DFT results

With r2SCAN, we obtain for tetragonal CaCuAl₃ in #107 an ε″ (interband, 0.5 eV) of 27, an ε″ (interband, 0.75 eV) of 27, an ε″ (interband, 1 eV) of 20, an ε″ (interband, 1.25 eV) of 16, an ε″ (interband, 1.5 eV) of 18 and an ε″ (interband, 2 eV) of 24. With r2SCAN, we obtain for orthorhombic FePd₄Ag in #47 an electronic density of states at the Fermi level N(EF) of 0.50 per eV per atom. With r2SCAN, we obtain for tetragonal Ti₅FeRu₄ in #123 a N_3d(EF) of Ti in states/(eV·Ti atom) of 0.24, a N_3d(EF) of Fe in states/(eV·Fe atom) of 0.30 and a N_4d(EF) of Ru in states/(eV·Ru atom) of 0.12. Calculations on trigonal InGeS₃ in #162 with r2SCAN+rVV10 yield a m*_DOS (electrons) of 0.21 m₀, an effective density of states in the conduction band at 300 K of 2.4e+18 cm^-3, a spacing of the two lowest CBs of 0.78 eV, a hole mass of 1.2 m₀, an effective hole mass for density of states calculations of 4.3 m₀ and a 300 K effective density of valence-band states NV of 2.2e+20 cm^-3.